Compound, Space group, System, Functional, Result
La₃Pd₂Au₃, "Cmcm, #63", "(010) surface, 10.5 Å thick film", r²SCAN, average distance from each atom to its closest neighbor 2.849 Å; extent of the slab's atomic coordinates along the surface normal 8.483 Å; minimum distance between any two atoms 2.720 Å
Pb₄CdS₅, "I4/m, #87", "(001) surface, 5.9 Å thick film", HSE, average distance from each atom to its closest neighbor 2.663 Å; extent of the slab's atomic coordinates along the surface normal 3.422 Å; minimum distance between any two atoms 2.590 Å
Li2CuSn2, I41/amd, "(101) surface, 8.6 Å film", r²SCAN, average distance from each atom to its closest neighbor 2.591 Å; extent of the slab's atomic coordinates along the surface normal 7.680 Å; minimum distance between any two atoms 2.452 Å
Au₄CuGa, "Cmmm, #65", "(010) surface, 21.7 Å thick film", r²SCAN, average distance from each atom to its closest neighbor 2.681 Å; extent of the slab's atomic coordinates along the surface normal 19.75 Å; minimum distance between any two atoms 2.646 Å
MgNi₃, "P6₃/mmc, #194", "(0001) surface, 8.2 Å thick film", r²SCAN, average distance from each atom to its closest neighbor 2.461 Å; extent of the slab's atomic coordinates along the surface normal 6.644 Å; minimum distance between any two atoms 2.426 Å
Sc₂InN, "P6₃/mmc, #194", "(10-10) surface, 8.4 Å thick film", r²SCAN, average distance from each atom to its closest neighbor 2.408 Å; extent of the slab's atomic coordinates along the surface normal 7.883 Å; minimum distance between any two atoms 2.124 Å
Au₁₂Ge, "Im-3, #204", "(001) surface, 11.5 Å thick film", r²SCAN, average distance from each atom to its closest neighbor 2.731 Å; extent of the slab's atomic coordinates along the surface normal 10.28 Å; minimum distance between any two atoms 2.505 Å
Sn₂SSe₃, "Cm, #8", "2D slab, 2-layer-thick film", HSE06+D3, average distance from each atom to its closest neighbor 2.636 Å; vertical height h between the lowest and highest atoms 9.510 Å; average layer-to-layer distance 6.350 Å